Relaxed structures from a DFT study of interstitial Zr at the perfect 60° dislocation in Si (Fd-3m)

They can include metastable forms and reference structures, such as a clean host or a free molecule. Learned potentials proposed many of the starting structures, and made any amorphous part.

The defect in the dipole's cell (Si576Zr, charge +1, net moment 1 μB), relaxed in r2SCAN:
577
Lattice="18.2425 -18.9558 -1.0481 21.6862 18.9558 0.6063 0 0 15.3992" pbc="T T T"
Si 23.8 -0.402 -0.189
Si 25.949 0.439 -0.215
Si 22.036 -3.569 -0.055
Si 17.607 -2.759 -0.066
Si 24.227 -2.747 -0.057
Si 19.84 -16.199 0.007
Si 22.12 -15.403 0.02
Si 20.027 -6.725 0.046
Si 22.233 -5.931 0.039
Si 15.461 -3.597 0.005
Si 15.523 -15.403 0.069
Si 15.651 -13.06 0.136
Si 22.274 -13.037 0.07
Si 24.544 -12.277 0.11
Si 17.854 -12.24 0.088
Si 17.885 -9.885 0.105
Si 24.578 -9.886 0.106
Si 20.093 -9.086 0.079
Si 13.491 -6.836 0.145
Si 26.806 -6.67 0.114
Si 15.63 -5.95 0.085
Si 28.871 -3.34 0.143
Si 11.295 -3.181 0.142
Si 13.534 -9.154 0.174
Si 26.829 -9.088 0.165
Si 29.038 -5.76 0.184
Si 11.334 -9.886 0.343
Si 31.838 -2.592 0.344
Si 10.893 -0.932 0.331
Si 32.374 -0.269 0.432
Si 9.125 -6.145 0.482
Si 38.833 -0.421 0.504
Si 34.607 0.47 0.532
Si 6.912 -6.79 0.604
Si 9.142 -3.859 0.588
Si 34.995 2.788 0.733
Si 4.999 -2.748 0.755
Si 30.799 3.82 0.887
Si 33.023 6.762 0.879
Si 5.445 -0.412 0.968
Si 7.717 0.311 1.037
Si 1.175 0.414 0.969
Si 30.808 6.112 1.003
Si 29.055 0.831 1.085
Si 8.405 2.621 1.132
Si 28.596 9.86 1.142
Si 10.842 3.294 1.34
Si 10.84 5.748 1.294
Si 26.44 6.801 1.335
Si 13.081 9.07 1.311
Si 26.4 9.122 1.307
Si 24.307 13.062 1.348
Si 28.661 3.095 1.354
Si 17.673 5.917 1.431
Si 24.293 5.931 1.395
Si 13.091 6.642 1.357
Si 19.885 6.711 1.431
Si 19.836 9.074 1.4
Si 15.34 9.868 1.374
Si 22.048 9.875 1.376
Si 22.1 12.234 1.395
Si 15.393 12.264 1.375
Si 17.673 13.025 1.413
Si 24.47 15.414 1.417
Si 15.617 2.73 1.493
Si 22.3 2.749 1.541
Si 17.824 3.551 1.513
Si 24.453 3.578 1.475
Si 17.884 15.392 1.451
Si 20.161 16.191 1.467
Si 13.968 -0.455 1.674
Si 20.52 -0.411 1.721
Si 16.106 0.392 1.661
Si 22.698 0.406 1.73
Si 27.141 -0.334 1.75
Si 18.785 -15.393 1.946
Si 18.727 -3.568 1.877
Si 25.318 -3.552 1.931
Si 14.365 -2.806 1.925
Si 20.906 -2.76 1.863
Si 27.5 -2.717 1.943
Si 16.556 -16.221 1.97
Si 18.936 -13.034 2.003
Si 21.17 -12.241 1.996
Si 21.205 -9.876 2.005
Si 16.791 -9.096 2.037
Si 23.439 -9.096 2.02
Si 16.725 -6.743 2.011
Si 23.376 -6.72 1.98
Si 18.907 -5.928 1.965
Si 25.606 -5.919 2.015
Si 12.357 -3.911 2.046
Si 14.583 -12.256 2.07
Si 14.607 -9.921 2.097
Si 27.967 -9.917 2.107
Si 30.213 -6.597 2.122
Si 12.429 -6.193 2.122
Si 32.521 -5.863 2.244
Zr 30.24 -1.767 2.198
Si 10.233 -9.168 2.306
Si 32.844 -3.485 2.298
Si 31.254 0.764 2.264
Si 10.225 -6.867 2.367
Si 35.124 -2.729 2.359
Si 35.591 -0.397 2.438
Si 8.126 -2.952 2.547
Si 37.841 0.397 2.455
Si 5.865 -5.968 2.552
Si 5.942 -3.641 2.649
Si 33.981 3.629 2.681
Si 10.847 -0.9 2.775
Si 31.758 2.995 2.795
Si 34.058 5.958 2.781
Si 2.207 -0.399 2.899
Si 4.492 0.405 2.937
Si 8.57 -0.67 2.958
Si 4.963 2.742 2.994
Si 29.715 6.816 2.977
Si 29.695 9.121 3.037
Si 7.306 3.466 3.059
Si 7.42 5.857 3.092
Si 27.555 6.021 3.236
Si 9.708 6.603 3.195
Si 11.957 9.918 3.214
Si 25.311 9.925 3.225
Si 12.147 2.629 3.321
Si 14.282 5.884 3.303
Si 16.517 6.697 3.343
Si 23.189 6.724 3.318
Si 16.48 9.077 3.307
Si 23.137 9.078 3.294
Si 18.721 9.862 3.325
Si 18.779 12.23 3.336
Si 25.347 12.253 3.259
Si 21.021 13.028 3.331
Si 25.551 2.785 3.414
Si 14.392 3.5 3.382
Si 21.168 3.56 3.447
Si 27.65 3.688 3.372
Si 21.003 5.918 3.362
Si 21.212 15.388 3.391
Si 23.452 16.218 3.372
Si 12.685 0.309 3.502
Si 18.985 2.752 3.46
Si 17.21 -0.42 3.628
Si 19.373 0.404 3.621
Si 23.899 -0.394 3.678
Si 26.077 0.475 3.685
Si 22.042 -3.56 3.823
Si 17.616 -2.764 3.795
Si 19.839 -16.196 3.864
Si 15.514 -15.4 3.904
Si 22.116 -15.397 3.873
Si 22.271 -13.033 3.921
Si 17.854 -12.24 3.937
Si 20.095 -9.084 3.93
Si 20.03 -6.721 3.897
Si 15.631 -5.955 3.942
Si 22.239 -5.925 3.897
Si 15.472 -3.6 3.851
Si 28.814 -3.391 3.89
Si 11.217 -3.001 3.855
Si 24.241 -2.743 3.865
Si 15.648 -13.054 3.976
Si 24.54 -12.275 3.958
Si 17.886 -9.884 3.956
Si 24.573 -9.888 3.954
Si 26.823 -9.097 4.012
Si 13.505 -6.872 4.05
Si 26.791 -6.684 3.965
Si 29.022 -5.796 4.006
Si 13.541 -9.182 4.056
Si 11.335 -9.901 4.201
Si 31.805 -2.54 4.219
Si 9.133 -6.1 4.319
Si 32.255 -0.231 4.257
Si 34.539 0.482 4.326
Si 6.922 -6.763 4.445
Si 9.134 -3.801 4.411
Si 38.842 -0.426 4.376
Si 5.025 -2.75 4.622
Si 34.981 2.79 4.576
Si 33.017 6.747 4.745
Si 1.162 0.42 4.823
Si 30.794 3.793 4.809
Si 5.547 -0.424 4.859
Si 30.803 6.092 4.87
Si 7.888 0.29 4.975
Si 8.438 2.627 4.993
Si 28.599 9.884 4.985
Si 10.846 5.753 5.148
Si 26.429 6.838 5.127
Si 26.397 9.152 5.124
Si 10.858 3.303 5.199
Si 24.296 5.936 5.237
Si 13.094 6.646 5.207
Si 13.083 9.073 5.159
Si 15.341 9.867 5.223
Si 22.05 9.875 5.227
Si 22.102 12.236 5.248
Si 15.395 12.261 5.22
Si 24.313 13.058 5.21
Si 15.606 2.731 5.341
Si 28.715 2.963 5.332
Si 24.444 3.581 5.328
Si 17.67 5.914 5.283
Si 19.884 6.708 5.284
Si 19.836 9.073 5.252
Si 17.674 13.021 5.264
Si 17.893 15.384 5.337
Si 24.486 15.413 5.283
Si 20.163 16.189 5.336
Si 22.293 2.754 5.384
Si 17.821 3.546 5.364
Si 13.836 -0.499 5.496
Si 16.001 0.382 5.496
Si 22.699 0.412 5.55
Si 20.535 -0.411 5.556
Si 18.727 -3.572 5.738
Si 20.902 -2.76 5.728
Si 27.239 -0.326 5.668
Si 16.528 -16.224 5.818
Si 18.768 -15.398 5.798
Si 21.168 -12.241 5.849
Si 23.393 -6.71 5.835
Si 18.914 -5.929 5.819
Si 12.284 -3.74 5.808
Si 25.484 -3.519 5.803
Si 14.367 -2.808 5.763
Si 27.718 -2.649 5.839
Si 18.93 -13.038 5.855
Si 14.6 -12.27 5.927
Si 21.208 -9.874 5.857
Si 16.796 -9.093 5.889
Si 23.444 -9.089 5.872
Si 16.733 -6.74 5.864
Si 12.381 -6.064 5.939
Si 25.625 -5.899 5.873
Si 14.626 -9.946 5.958
Si 27.966 -9.915 5.956
Si 30.204 -6.598 5.968
Si 10.236 -9.145 6.148
Si 32.505 -5.87 6.079
Si 10.216 -6.843 6.207
Si 32.702 -3.483 6.175
Si 35.034 -2.748 6.205
Si 31.402 0.664 6.237
Si 35.503 -0.41 6.267
Si 37.786 0.394 6.293
Si 5.883 -5.964 6.407
Si 8.188 -2.951 6.419
Si 29.111 0.855 6.384
Si 5.988 -3.633 6.513
Si 34.016 3.636 6.545
Si 34.078 5.959 6.638
Si 2.192 -0.397 6.734
Si 4.455 0.416 6.749
Si 31.83 2.943 6.656
Si 4.963 2.748 6.838
Si 29.706 6.848 6.822
Si 8.773 -0.727 6.915
Si 7.307 3.481 6.901
Si 7.419 5.867 6.938
Si 29.699 9.148 6.88
Si 9.707 6.609 7.044
Si 27.57 3.88 7.136
Si 27.504 6.163 7.058
Si 23.143 9.08 7.144
Si 11.953 9.918 7.061
Si 25.329 9.899 7.084
Si 25.366 12.238 7.114
Si 12.15 2.598 7.179
Si 14.389 3.491 7.236
Si 14.279 5.878 7.155
Si 21.012 5.917 7.213
Si 16.513 6.694 7.194
Si 23.199 6.727 7.168
Si 16.478 9.074 7.157
Si 18.718 9.859 7.176
Si 18.775 12.226 7.187
Si 21.017 13.024 7.182
Si 21.212 15.383 7.249
Si 23.443 16.221 7.22
Si 18.988 2.752 7.31
Si 25.554 2.789 7.255
Si 21.174 3.557 7.3
Si 17.208 -0.414 7.444
Si 12.749 0.284 7.425
Si 23.812 -0.402 7.512
Si 19.384 0.405 7.451
Si 25.954 0.441 7.499
Si 17.601 -2.758 7.64
Si 19.837 -16.199 7.712
Si 22.12 -15.401 7.723
Si 20.032 -6.724 7.75
Si 22.241 -5.927 7.747
Si 15.457 -3.596 7.708
Si 22.071 -3.562 7.667
Si 24.274 -2.742 7.688
Si 15.496 -15.427 7.769
Si 15.641 -13.077 7.837
Si 22.277 -13.033 7.771
Si 24.549 -12.269 7.811
Si 17.846 -12.248 7.79
Si 17.884 -9.89 7.807
Si 24.588 -9.875 7.806
Si 20.093 -9.086 7.781
Si 13.491 -6.832 7.845
Si 26.828 -6.648 7.817
Si 15.63 -5.948 7.787
Si 29.078 -3.307 7.814
Si 11.295 -3.18 7.84
Si 13.536 -9.149 7.876
Si 26.843 -9.073 7.864
Si 29.082 -5.755 7.878
Si 11.338 -9.878 8.045
Si 10.893 -0.932 8.03
Si 31.533 -2.62 8.054
Si 9.125 -6.143 8.182
Si 38.822 -0.423 8.218
Si 32.252 -0.32 8.157
Si 34.525 0.407 8.223
Si 6.912 -6.788 8.305
Si 9.142 -3.857 8.287
Si 34.965 2.741 8.435
Si 5.004 -2.75 8.457
Si 30.799 3.845 8.606
Si 33.026 6.774 8.584
Si 5.448 -0.413 8.67
Si 7.718 0.311 8.737
Si 1.169 0.413 8.676
Si 30.812 6.13 8.705
Si 29.056 0.898 8.837
Si 8.407 2.621 8.833
Si 28.595 9.863 8.843
Si 28.647 3.146 9.03
Si 10.843 3.295 9.041
Si 10.84 5.749 8.994
Si 26.439 6.808 9.036
Si 13.08 9.072 9.008
Si 26.399 9.127 9.007
Si 24.309 13.058 9.05
Si 17.673 5.918 9.131
Si 24.294 5.933 9.094
Si 13.091 6.644 9.055
Si 19.886 6.712 9.13
Si 19.836 9.074 9.101
Si 15.339 9.87 9.07
Si 22.05 9.873 9.076
Si 22.101 12.232 9.096
Si 15.386 12.266 9.067
Si 17.667 13.025 9.111
Si 24.476 15.41 9.121
Si 15.617 2.732 9.193
Si 22.301 2.749 9.24
Si 17.825 3.553 9.213
Si 24.452 3.582 9.173
Si 17.862 15.393 9.177
Si 20.145 16.191 9.181
Si 13.968 -0.453 9.373
Si 20.524 -0.41 9.421
Si 27.181 -0.296 9.442
Si 16.105 0.395 9.36
Si 22.702 0.407 9.427
Si 18.77 -15.397 9.647
Si 18.728 -3.569 9.577
Si 25.52 -3.5 9.633
Si 14.36 -2.804 9.625
Si 20.907 -2.76 9.563
Si 16.535 -16.234 9.672
Si 18.933 -13.037 9.703
Si 21.17 -12.237 9.696
Si 21.214 -9.87 9.705
Si 16.789 -9.097 9.737
Si 23.45 -9.08 9.72
Si 16.725 -6.744 9.711
Si 23.405 -6.701 9.681
Si 18.906 -5.928 9.665
Si 25.639 -5.883 9.717
Si 12.354 -3.909 9.746
Si 27.767 -2.611 9.684
Si 14.578 -12.26 9.769
Si 14.607 -9.925 9.796
Si 27.969 -9.917 9.808
Si 30.219 -6.612 9.83
Si 12.428 -6.191 9.822
Si 32.512 -5.875 9.942
Si 10.232 -9.163 10.007
Si 32.642 -3.489 9.985
Si 31.177 0.711 9.968
Si 10.224 -6.863 10.067
Si 34.999 -2.755 10.051
Si 35.524 -0.427 10.14
Si 8.129 -2.952 10.247
Si 37.791 0.385 10.157
Si 5.866 -5.969 10.253
Si 5.947 -3.643 10.35
Si 33.964 3.617 10.373
Si 10.848 -0.899 10.475
Si 31.761 2.934 10.466
Si 34.059 5.947 10.477
Si 2.209 -0.401 10.6
Si 4.493 0.405 10.637
Si 8.572 -0.67 10.658
Si 4.964 2.743 10.695
Si 29.716 6.824 10.68
Si 29.696 9.126 10.739
Si 7.307 3.467 10.759
Si 7.422 5.858 10.792
Si 27.554 6.035 10.941
Si 9.708 6.603 10.895
Si 11.956 9.91 10.916
Si 25.313 9.921 10.93
Si 12.148 2.629 11.021
Si 14.282 5.886 11.003
Si 16.517 6.698 11.042
Si 23.19 6.724 11.018
Si 16.478 9.079 11.006
Si 23.138 9.077 10.995
Si 18.719 9.862 11.025
Si 18.774 12.231 11.035
Si 25.349 12.249 10.961
Si 21.018 13.027 11.03
Si 25.556 2.795 11.113
Si 14.392 3.502 11.082
Si 21.169 3.561 11.145
Si 27.65 3.708 11.062
Si 21.004 5.918 11.062
Si 21.214 15.387 11.091
Si 23.454 16.217 11.072
Si 12.686 0.31 11.202
Si 18.985 2.753 11.16
Si 17.21 -0.419 11.327
Si 19.373 0.406 11.318
Si 23.908 -0.392 11.372
Si 26.077 0.485 11.365
Si 15.468 -3.601 11.549
Si 22.073 -3.558 11.501
Si 17.61 -2.764 11.488
Si 24.283 -2.743 11.518
Si 19.836 -16.196 11.559
Si 15.479 -15.428 11.603
Si 22.116 -15.394 11.57
Si 22.275 -13.028 11.619
Si 17.843 -12.25 11.635
Si 20.093 -9.086 11.627
Si 20.034 -6.722 11.593
Si 15.629 -5.955 11.64
Si 22.244 -5.924 11.59
Si 11.217 -3 11.556
Si 15.634 -13.074 11.673
Si 24.546 -12.265 11.657
Si 17.883 -9.891 11.654
Si 24.586 -9.873 11.653
Si 26.841 -9.074 11.712
Si 13.504 -6.874 11.749
Si 26.824 -6.649 11.665
Si 29.075 -5.759 11.725
Si 29.051 -3.312 11.685
Si 13.539 -9.183 11.754
Si 11.333 -9.904 11.898
Si 31.49 -2.63 11.887
Si 32.084 -0.304 11.9
Si 9.133 -6.099 12.02
Si 34.425 0.415 12.024
Si 6.922 -6.763 12.147
Si 9.135 -3.8 12.113
Si 38.828 -0.428 12.065
Si 5.029 -2.75 12.321
Si 34.938 2.739 12.261
Si 33.015 6.744 12.437
Si 1.154 0.419 12.517
Si 30.812 3.778 12.474
Si 5.551 -0.425 12.558
Si 30.804 6.077 12.565
Si 7.891 0.29 12.675
Si 8.44 2.627 12.692
Si 28.599 9.883 12.687
Si 10.847 5.753 12.848
Si 26.433 6.834 12.838
Si 26.398 9.149 12.832
Si 10.858 3.303 12.899
Si 24.296 5.938 12.94
Si 13.095 6.645 12.909
Si 13.082 9.072 12.864
Si 15.341 9.865 12.923
Si 22.049 9.874 12.927
Si 22.102 12.234 12.946
Si 15.39 12.257 12.92
Si 24.313 13.056 12.91
Si 15.605 2.731 13.04
Si 28.728 2.963 13.013
Si 24.446 3.584 13.026
Si 17.669 5.914 12.982
Si 19.883 6.708 12.983
Si 19.835 9.073 12.951
Si 17.668 13.021 12.964
Si 17.863 15.387 13.007
Si 24.491 15.411 12.98
Si 20.143 16.187 13.021
Si 22.295 2.755 13.083
Si 17.82 3.546 13.063
Si 13.836 -0.5 13.196
Si 16 0.382 13.195
Si 22.7 0.413 13.241
Si 20.535 -0.411 13.252
Si 18.727 -3.573 13.423
Si 20.902 -2.761 13.399
Si 27.227 -0.33 13.355
Si 16.524 -16.225 13.511
Si 18.765 -15.4 13.494
Si 21.167 -12.242 13.546
Si 23.393 -6.712 13.529
Si 18.913 -5.93 13.513
Si 12.284 -3.741 13.509
Si 25.476 -3.521 13.471
Si 14.367 -2.809 13.462
Si 27.704 -2.65 13.544
Si 18.929 -13.039 13.551
Si 14.597 -12.274 13.623
Si 21.207 -9.875 13.554
Si 16.794 -9.095 13.586
Si 23.444 -9.09 13.569
Si 16.732 -6.742 13.56
Si 12.38 -6.066 13.638
Si 25.624 -5.899 13.566
Si 14.624 -9.949 13.655
Si 27.966 -9.914 13.658
Si 30.205 -6.599 13.687
Si 10.236 -9.149 13.846
Si 32.508 -5.882 13.793
Si 32.696 -3.5 13.766
Si 10.216 -6.846 13.907
Si 35.03 -2.745 13.886
Si 35.491 -0.405 13.946
Si 31.4 0.642 13.919
Si 37.779 0.393 13.985
Si 29.109 0.84 14.047
Si 5.883 -5.963 14.108
Si 8.188 -2.952 14.121
Si 5.988 -3.633 14.214
Si 34.014 3.628 14.233
Si 31.831 2.924 14.332
Si 34.075 5.953 14.329
Si 2.192 -0.396 14.424
Si 4.456 0.417 14.444
Si 4.963 2.748 14.534
Si 29.708 6.838 14.517
Si 8.773 -0.728 14.615
Si 7.307 3.481 14.598
Si 7.42 5.868 14.636
Si 29.699 9.14 14.579
Si 9.707 6.609 14.744
Si 27.592 3.846 14.842
Si 27.512 6.138 14.767
Si 23.142 9.08 14.845
Si 11.953 9.918 14.769
Si 25.328 9.9 14.786
Si 25.365 12.239 14.815
Si 12.15 2.597 14.879
Si 14.389 3.49 14.936
Si 14.279 5.876 14.856
Si 21.011 5.916 14.913
Si 16.513 6.693 14.894
Si 23.197 6.727 14.869
Si 16.477 9.074 14.858
Si 18.717 9.859 14.875
Si 18.774 12.227 14.885
Si 21.016 13.024 14.879
Si 21.21 15.383 14.93
Si 23.442 16.222 14.909
Si 18.988 2.751 15.009
Si 25.555 2.788 14.956
Si 21.173 3.556 14.998
Si 17.207 -0.416 15.142
Si 12.749 0.283 15.125
Si 19.383 0.403 15.148
